Calculated properties

When LiCuAl [P63/mmc, #194] is calculated with DFT (PBEsol), the magnetic moment per atom is 0.00 μ_B/atom.